compound & symmetry & case & functional & remark & result \\
\hline
Au2AgZn & Pm & - & GGA-PBEsol & - & lowest ω_opt(Γ) (< 0 if imaginary) 17.30 1/cm \\
CsBrCl2 & R-3m & - & TASK & - & calculated Eg 3.17 eV \\
MgZn4S3Se2 & R3m & on the lattice of CdZn4S3Se2 & HSE06 & - & calculated Eg 2.62 eV \\
W2Al & I4/mcm & - & MS2 & - & DOS near EF (about ±0.4 eV) 0.664 states/eV per atom \\
CaCdHf2O6 & Imm2 & - & HSE06 & - & calculated smallest direct gap 4.521 eV; hole conductivity effective mass (directional harmonic mean) 1.639 m_e \\
Mg3PtPd2 & P4/mmm & - & r²SCAN & - & enthalpy of formation -0.79 eV/atom \\
Sn5Ge2Si3 & Imm2 & - & PET-MAD-S 1.6 (machine-learned potential) & - & enthalpy of formation 0.12 eV/atom \\
CsGaSe2 & C2/c & - & r²SCAN+D3(BJ)-ATM & doubtful: it includes the strain energy of another functional's geometry & enthalpy of formation -1.16 eV/atom \\
SiSn & Cm & - & r²SCAN-L & - & DOS near EF (about ±0.2 eV) 0.408 states/eV per atom \\
Cu2CdSiO3Se & Cm & - & GGA-PBEsol & - & V/N 13.7 A^3/atom \\
Ba2FeO2F2 & I4/mmm & - & r²SCAN & - & DOS near EF (about ±0.2 eV) 0.070 states/eV per atom; spin polarization near the Fermi level -26.61 %; maximum local spin moment 3.472 μB \\
Zr2TiTe2 & Cmcm & - & rVV10 & - & DOS near EF (about ±0.4 eV) 0.818 states/eV per atom; Voigt–Reuss–Hill shear modulus 30.27 GPa; VRH-averaged elastic modulus E 74.99 GPa; highest Γ-point phonon frequency of the simulation cell 222.8 1/cm; ΔH_mix relative to Zr3Te2 (I4/mmm) and Ti3Te2 (I4/mmm) 33.96 meV per atom; Poisson's ratio (Voigt–Reuss–Hill average) 0.239 \\